Simulation summary

Within LDA, Sb substituting for S in Rb2Cu2STe (space group Amm2) (1 in 6) is found to have a cell spin magnetic moment of 1 Bohr magnetons and a largest single-site spin moment (m$_{max}$) of 0.649 Bohr magnetons. The Cr$_{Zn}$ defect in zinc silicate-II (1 in 12) was studied in PBEsol, where its cell spin magnetic moment equals 3.926 Bohr magnetons and its largest single-site spin moment (m$_{max}$) equals 3.071 Bohr magnetons. Within optB88-vdW, Ge substituting for Al in CoAl2S4 (space group I41/amd) (1 in 8) (remark: not the ground state) is found to have a cell spin magnetic moment of 11 Bohr magnetons and a largest single-site spin moment (m$_{max}$) of 2.231 Bohr magnetons. The neutral Tl$_{i}$ defect in Cs$_4$TlCl$_5$ (space group I4, No. 79) (40-atom cell) was studied in MS-PBEl, where its cell spin magnetic moment equals 1 Bohr magnetons and its largest single-site spin moment (m$_{max}$) equals 0.134 Bohr magnetons.